Computed values

compound	space group	method	remark	energy of mixing from MgPbSSe and MgSnSSe in the R3m structure [meV/atom]
Mg3SnPb2S3Se3	Cm	DFT (r2SCAN)	doubtful: it includes the strain energy of another functional's geometry	-0.131